Q: What does rSCAN give for BaSr3S6 (Imm2) (remark: doubtful: it includes the strain energy of another functional's geometry)?
A: The excess enthalpy over a mechanical mixture of I41md Ba2S3 and I41md Sr2S3 is 15.76 meV atom⁻¹.